Simulation summary

[DFT-LDA] Pr-doped polar orthorhombic Hf0.5Zr0.5O2 (Pca2₁) with Pr on 6.25% of cation sites and charge-compensating vacancies on 1.56% of O sites, stress-free, one quasi-random Hf15Zr15Pr2O63 cell, single domain, axis 1 the long one and 3 along the polarization as counted from fluorite (remark: not checked against measurements): e33 = -1.72 C/m2, e31 = -1.13 C/m2, e32 = -1.60 C/m2, e15 = -0.16 C/m2, e24 = 0.71 C/m2
[HSE06 ΔSCF] SiO2/GaN (polar faces), N atom (bonded to 4 Ga at 1.87 to 1.98 Å; 2.0 Å from the defect's centre; 1.6 Å into the GaN from the interface at the Ga face (0001) of GaN) at a Ga dangling bond (backed by three N) (charge 0; spin moment 1 μB; 0.7 Å into the GaN from the interface at the Ga face (0001) of GaN) in a stack (remark: atoms' shifts narrowly missed their lab check; one small model of the interface; the mean of any spin-split line): N 1s core-level shift relative to the mean binding energy inside defect-free GaN = -0.61 eV
[r2SCAN+rVV10] bare (110) surface of rutile SnO2, C atom (in C3H9Si; bonded to 3 H and Si; C-Si 1.85 Å; one of 2 alike) of reacted SiMe3Cl (split into C3H9Si (on O) and Cl (on Sn)), coverage 0.78 per nm² (remark: other products may be lower): d(C–H) = 1.09 Å, perpendicular height above the outermost heavy atom of the adsorbate-free substrate = 2.5 Å
[binary-encounter-Bethe (BEB) theory on Hartree-Fock orbitals with an ωB97M-V threshold] gaseous VS2, name: vanadium disulfide (remark: not checked against measurements; its ionization threshold is unsure): ionization rate constant Kiz for Maxwellian electrons at Te = 2 eV = 6.3e-16 m³/s, ionization rate constant Kiz for Maxwellian electrons at Te = 3 eV = 4.3e-15 m³/s, ionization rate constant Kiz for Maxwellian electrons at Te = 5 eV = 2.3e-14 m³/s, ionization rate constant Kiz for Maxwellian electrons at Te = 10 eV = 1e-13 m³/s
[LAK on r2SCAN geometries] amorphous In-Zn oxide (In:Zn = 1:5), In atom (with a share of the trapped electrons; neighbours O at 2.13, 2.17 and 2.35 Å; nearest metal Zn at 2.64 Å; 2.64 Å from the defect) at interstitial H (charge -1; as a hydroxyl; nearest metals Zn at 2.2 Å, Zn at 2.3 Å, Zn at 2.4 Å, Zn at 2.4 Å and Zn at 2.5 Å) (remark: such values missed their lab check, which had only other elements; a learned potential made the glass; metals trap two of the electrons, and in HSE06 such forms are almost never as stable as charge +1; includes a lasting rearrangement of the glass): ¹¹⁵In quadrupolar coupling constant C_Q = -416 MHz, quadrupolar asymmetry = 0.21
[RPBE//rev-vdW-DF2] reaction Mo((CH3)3CN)2(N(CH3)2)2* → Mo((CH3)3CN)2(N(CH3)2)* + N(CH3)2* on Si-terminated tetragonal MoSi2(112) precovered with 1.8 (CH3)3CN per nm², 1.65 nm² cell (remark: the barrier may be far too high, as the path may not begin at the reactant's lowest pose; the surface itself rearranges; the layer rearranges into a higher form than its reference, and a lower one may exist): transition-state energy relative to the gas-phase reactant = 3.67 eV
[binary-encounter-Bethe (BEB) theory on G0W0 levels//ωB97X-D3(BJ)] gaseous Al(OEt)2, name: diethoxoaluminium (remark: not checked against measurements): total electron-impact ionization cross section at 70 eV = 18.3 Å², total electron-impact ionization cross section at 100 eV = 17.9 Å², total electron-impact ionization cross section at 200 eV = 14.3 Å², total electron-impact ionization cross section at 500 eV = 8.45 Å², total electron-impact ionization cross section at 1000 eV = 5.13 Å²
[B2GP-PLYP-D3(BJ)//ωB97X-D3(BJ)] reaction LaCl3(CO)(g) → LaCl2(CO)(g) + Cl(g) (remark: not checked against measurements): energy required to break the bond at T = 0 K = 5.00 eV